First-principles data

AuPd₆Pt (space group P4/mmm, #123), Ir atom occupying a Pt lattice site, 1 out of 4 / r2SCAN meta-GGA / lattice constant a 3.949 Å / lattice constant c 7.812 Å / mean distance from the doped site to its 12 nearest neighbours 2.743 Å / change in volume per atom -0.260 %
Ti3Cr3CN5 (space group P3m1), B substituting for N (site 1 of 5), 1 in 20 / DFT (PBEsol) (remark: not the ground state; doubtful: the cell isn't fully relaxed) / substitution energy 2.6 eV
GdPdBi (space group F-43m), (110) surface, 4.7 Å film / HSE06 hybrid DFT / net moment 2.3 μB/atom
TiNbO4 (space group Cm) / DFT-LDA / density of states within about 0.4 eV of the Fermi level 0.485 states/eV per atom
In₅Sr (space group F4̄3m, #216), Ag atom occupying an In lattice site (6-fold site), 1 out of 20 / MACE-MPA-0 (machine-learned potential) / substitution energy 0.0 eV
AlGa₂MgCa, slab model of the (100) surface, thickness ≈ 11 Å, Sn substituted for the outermost Al / HSE06 hybrid DFT / density of states within about 0.2 eV of the Fermi level 0.332 states/eV per atom
Ga₃CuEu (100) surface (space group I4mm, #107), 8.4 Å slab / DFT (PBEsol) (remark: not the ground state; doubtful) / density of states within about 0.2 eV of the Fermi level 1.078 states/eV per atom / spin polarisation near the Fermi level 48.54 %
YB₄ (space group P4/mbm, #127), S atom occupying a B lattice site (site 2 of 3), 6.25% S doping / DFT (PBEsol) / density of states within about 0.4 eV of the Fermi level 0.163 states/eV per atom